Computed values

At the r2SCAN level, Ni2Si3 (space group P6_3/mmc) (same cell size and shape as Pt2Si3) shows a lowest q = 0 optical phonon frequency ν_opt (minus sign if imaginary) of 12.94 cm^-1.
According to HISS, MgHgZn2Se4 (space group P-4m2) has a lowest q = 0 optical phonon frequency ν_opt (minus sign if imaginary) of 34.71 cm^-1.